Computed values

r2SCAN+U run on BaLaMnNbO6 (P1) finished: bulk elastic modulus = 138 GPa